DFT results

Compound; System; Theory; Remark; Result
a-In–Ga–Zn–O with cation ratio In:Ga:Zn = 3:1:1; "O atom (bonded to 3 In and 1 Zn; 2.71 Å from the defect) at an O vacancy holding one H (charge -1; as H on metal; the missing O was bonded to 2 In, 1 Ga and 1 Zn; nearest metals Zn at 2.0 Å, Ga at 2.1 Å, In at 2.3 Å, In at 2.5 Å and In at 3.2 Å)"; r²SCAN; "not checked against measurements; a learned potential made the glass; it may ionize in a larger cell; metals trap two of the electrons, and in HSE06 such forms are almost never as stable as charge +1; without the cell's charged background, about 0.2 eV higher per unit of positive charge; with the core hole its sign may differ"; "initial-state O 1s binding-energy shift (relative to its element's mean in the defect-free film) -0.09 eV; initial-state O 1s binding-energy shift (relative to the same atom without the defect) 0.02 eV"
aqueous species SiF3–CH2OH; reactant state, dash marks the bond to be attacked; ωB97M-V/SMD//B3LYP-D4; -; "Si-C Wiberg bond order (bond to the leaving group) 0.80; intrinsic atomic orbital charge on the central Si 2.05 e; intrinsic atomic orbital charge on the leaving C -0.49 e; HOMO energy -10.919 eV; LUMO energy (may be a diffuse state) 0.806 eV"
the reaction Al(C2H5)3* → Al(C2H5)2* + C2H5* on Al/Rh-terminated RhAl(110) precovered with 9.9 F per nm²; 1.01 nm² cell; RPBE//rev-vdW-DF2; "the surface itself rearranges; the layer rearranges into a lower form than its reference; it may split as it lands; the layer has a lower arrangement that the search missed; counts from the reactant's rearranged layer; the top may be too high, as its layer is in a higher form than the reactant's; the search may have missed a lower arrangement of the layer; may include a further rebuilding of the surface"; activation barrier from the adsorbed reactant 0.10 eV
interstitial H in amorphous Ga2O3; 180-atom sample no. 3; HSE06; "a learned potential made the glass; the activation energy is too high, to judge by measurements"; long-range migration barrier from the deepest site (charge +1) 1.06 eV